First-principles data

| compound | symmetry | system | lab value | method | result |
|---|---|---|---|---|---|
| Mg2Cl3Br | Pmm2 | - | - | r2SCAN+D3(BJ) | crystal density 2.411 g/cm³; average nearest-neighbor distance 2.377 Å; lattice parameter along the a axis 3.927 Å; b lattice parameter 3.966 Å; cell parameter along the c axis 10.39 Å; mean bond length between the Mg site and its 4 nearest neighbours 2.389 Å |
| LaCo₂Al | R3̄m | - | - | DFT-r2SCAN | crystal density 5.944 g/cm³; average nearest-neighbor distance 2.519 Å; lattice parameter along the a axis 4.214 Å; cell parameter along the c axis 15.46 Å; mean bond length between the Co site and its 10 nearest neighbours 2.770 Å |
| Mo₂VRh | P4/mmm | - | - | DFT-r2SCAN | crystal density 9.870 g/cm³; average nearest-neighbor distance 2.634 Å; lattice parameter along the a axis 3.057 Å; cell parameter along the c axis 6.225 Å; mean bond length between the Mo site and its 14 nearest neighbours 2.841 Å |
| ZrTa₃Al₂C₂ | P3m1 | - | - | DFT-r2SCAN | crystal density 9.909 g/cm³; average nearest-neighbor distance 2.361 Å; lattice parameter along the a axis 3.123 Å; cell parameter along the c axis 14.13 Å; mean bond length between the Ta site and its 3 nearest neighbours 2.182 Å |
| CuAlS2 | P3m1 | - | CuAlS2 (chalcopyrite, I-42d): density 3.47 g/cm³ | DFT-HSE06 | crystal density 3.871 g/cm³; average nearest-neighbor distance 2.309 Å; lattice parameter along the a axis 3.503 Å; cell parameter along the c axis 6.242 Å; mean bond length between the Cu site and its 4 nearest neighbours 2.380 Å |
| WRuN | P2/m | - | - | DFT-r2SCAN | crystal density 14.36 g/cm³; average nearest-neighbor distance 2.121 Å; lattice parameter along the a axis 4.956 Å; b lattice parameter 2.845 Å; cell parameter along the c axis 5.138 Å; cell angle beta (conventional cell) 107.4 ° |
| pyrochlore Lu2Ti2O7 | Fd-3m | -1% uniaxial strain along [001] | unstrained Lu2Ti2O7 (Fd-3m): density 7290 kg/m³ | DFT-r2SCAN | crystal density 7.447 g/cm³; average nearest-neighbor distance 2.005 Å; minimum first-shell distance around Ti 1.945 Å; largest Ti–ligand distance in the first coordination shell 1.949 Å; mean strain normal to the load axis 0.253 % |
| MgPb7SSe7 | P3m1 | - | - | DFT-r2SCAN | crystal density 6.211 g/cm³; average nearest-neighbor distance 2.892 Å; lattice parameter along the a axis 5.111 Å; cell parameter along the c axis 24.34 Å; mean bond length between the Pb site and its 4 nearest neighbours 2.965 Å |